Calculated properties

Calculations on NbP (P6₃/mmc) (started as wurtzite) with AM05 yield a heat of formation of -0.6 eV atom⁻¹.
With r2SCAN, we obtain for Fe₃NiBi₈O₁₆ (C2) a calculated lowest unoccupied minus highest occupied band energy on the Brillouin-zone sampling grid (can exceed the band gap, 0 if smaller than 0.1 eV) of 0.20 eV.